| Crystal | Symmetry | Method | Result |
|---|---|---|---|
| AgH3F4 | R-3c | DFT-r2SCAN | electron mass m* in the basal (ab) plane 0.57 mₑ; electron effective mass along c 0.59 mₑ |
| YbSiN2 | P21/c | DFT-r2SCAN | electron effective mass at 3° from the a axis 0.43 mₑ; electron effective mass me* at 3° from the (001) normal 0.46 mₑ; effective electron mass in the b direction 0.48 mₑ |